Simulation summary

[r2SCAN meta-GGA] Zn (No. 194): shear modulus G = 40 GPa, elastic modulus = 100 GPa [measured: Zn (hcp, P63/mmc): Young's modulus = 100 GPa; Zn (hexagonal, P63/mmc): shear modulus = 41.9 GPa]